Computed values

According to PW91, hexagonal ReSrO<sub>3</sub> [P6<sub>3</sub>mc, #186] has a density of states within about 0.2 eV of the Fermi level of 0.446 states/eV per atom.
According to PET-OMAD-S (machine-learned potential), trigonal Ta<sub>2</sub>HfSi<sub>3</sub>C<sub>6</sub> [P3m1, #156] (remark: without LO-TO splitting) has a top optical phonon of 827 cm-1.